DFT results

Calculations on NaH3Se2O6 [P21/c] with DFT (r2SCAN) yield an enthalpy of formation of -1.05 eV per atom. When NaH3Se2O6 (P21/c) is measured, the formation enthalpy is -1316.6 kJ/mol (single crystal, 298.15 K, solution/reaction calorimetry).